First-principles data

unimolecular decomposition of HfCl₄(CO)(g) to HfCl₃(CO)(g) and Cl(g) / r2SCAN-D4//ωB97X-D3(BJ) (remark: not checked against measurements) / BDE at 0 K 4.47 eV
GaF(NH₂) → GaF + NH₂ (gas phase) / CCSD(T)//ωB97X-D3(BJ) (remark: not checked against measurements) / BDE at 0 K 1.20 eV
gas-phase dissociation GaMePh → GaMe + Ph / ωB97M-V//ωB97X-D3(BJ) (remark: not checked against measurements) / BDE at 0 K 1.82 eV
gas-phase dissociation Ru(CO)4(thf) → Ru(CO)3(thf) + CO, thf: tetrahydrofuran / ωB97M-V//ωB97X-D3(BJ) (remark: not checked against measurements) / BDE at 0 K 1.05 eV